Simulation summary

Y substituting for La in La2Pd3AuAs4 (C222) (1 in 6) was studied in PBEsol, where its lattice constant a equals 6.283 Å, its lattice constant b equals 6.287 Å, its lattice constant c equals 9.842 Å, its mean distance from the doped site to its 18 nearest neighbours equals 3.362 Å and its change in volume per atom equals -0.603 %.
A neutral Mg vacancy (next to 2 In and 10 Mg) in Mg14InBi (P-6m2) (48-atom cell) was studied in r2SCAN (remark: doubtful), where its density of states within about 0.4 eV of the Fermi level equals 0.369 states/eV per atom.